ferroelectric orthorhombic hafnium oxide, lanthanum-lanthanum pair (LaHf–LaHf) by HSE06 (remark: the host may rearrange around La_Hf–La_Hf(+2); shallow levels aren't counted) → most positive stable charge state 2 e